BC8 Si, biaxially strained by +3% in the (001) plane
functional: r2SCAN
remark: without LO-TO splitting
ω_max(Γ): 436 cm-1
measured: unstrained Si (Fd-3m): highest zone-centre phonon 520 cm⁻¹ (Raman scattering)

AlGaInP3 (Cm)
functional: PBE
⟨dNN⟩ (P site, 4-fold coordination): 2.451 Å